Computed values

compound  space group  observed  method  result
alpha-dicobalt silicate  -  ordered moment 3.35 μB (single crystal, for Co, 2.5 K, Co2 (4c) site, neutron diffraction)  r²SCAN+U  largest local spin moment inside an integration sphere 2.62 Bohr magnetons; average spin splitting in the highest 1 eV of occupied states 0.014 eV; average spin splitting within 1 eV above the conduction band minimum 0.001 eV; energy change from the most favourable altermagnetic order to the most favourable competing order 2.5 meV per magnetic atom
La4Ni2GaGe4  C2/m  -  r2SCAN meta-GGA  Fermi-level DOS projected onto Ge 4p orbitals (per eV per Ge atom) 0.28